DFT results

Q: What does r2SCANh give for ordered Hf0.5Zr0.5Mo2O8 (C2, #5)?
A: The absorption edge at α = 10 μm⁻¹ is 4.475 eV, the reflectance (589 nm) is 15.19 %, the index of refraction at 589 nm is 2.277, the extinction coefficient k at 589 nm is 0.000, the index of refraction at 193 nm is 2.120 and the extinction coefficient k at 193 nm is 1.393.